First-principles data

Crystal	Method	Height of I above the clean surface's top atoms [Å]	Displacement of I from the lattice site [Å]	Distance from I to the nearest Mo [Å]	Distance from I to the nearest Si [Å]	Bader charge of I [e]	Largest displacement of a host atom [Å]
I in place of one Si atom 4.4 Å below the Si-terminated tetragonal MoSi2(112) surface	rev-vdW-DF2	-4.26	0.10	2.60	2.76	-0.28	0.38